DFT results

When Mg(ClO<sub>3</sub>)<sub>2</sub>·2H<sub>2</sub>O (P2<sub>1</sub>/c, No. 14) is calculated with r2SCAN+rVV10, the hole DOS mass m<sub>dh</sub> is 3.5 m₀, the valence band effective density of states N<sub>v</sub> at 300 K is 1.7e+20 cm^-3 and the energy separation between the two highest valence bands is 0.00 eV.
We ran r2SCAN on LaAuGa3 (I-4m2) and found that its average net Bader charge per La atom is 1.52 e, its average net Bader charge per Au atom is -1.09 e and its average net Bader charge per Ga atom is -0.14 e.
When RbLaCo<sub>2</sub>Cl<sub>8</sub> (R-3, No. 148) is calculated with r2SCAN+U+rVV10, the effective hole mass parallel to the ab plane is 5.5 m₀.
We ran r2SCAN on Pd<sub>2</sub>AgAl (P4/mmm, No. 123) and found that its modulus of elasticity in shear is 52.0 GPa, its E is 139 GPa, its negative ratio of transverse to axial strain is 0.34, its ρ is 9.59 g/cm3, its bulk modulus (K) is 147 GPa and its elastic anisotropy index Aᵁ is 0.70.